compound & symmetry & system & method & remark & result \\
\hline
copper dialuminide & I4/mcm & (211)-oriented surface, outer planes as cut: Al/Cu/Cu/Al at depths of 0.0/0.2/1.4/1.6 Å, axes: 6.0 × 6.0 × 4.9 Å & r2SCAN+rVV10//rev-vdW-DF2 & not checked against measurements; in this method the crystal is unstable against its neighbouring phases; the surface reconstructs far from this termination & surface energy per unit area (at mid-range chemical potentials) 1.94 J m⁻² \\
reaction Ru(acac)* + O* → Ru* + CH3C(O)2CHC(CH3)O* on Ru(10-11) & - & acac: acetylacetonate & harmonic transition-state theory on RPBE//rev-vdW-DF2 & the saddle is only one stage's, and another may be higher; the barrier may be too low, as DFT didn't follow the whole path; DFT didn't follow the whole path; the saddle is mainly another motion than the bond's breaking & common logarithm of the rate constant of the back reaction in s⁻¹ per site, at 300 °C and unit coverages 3.7 \\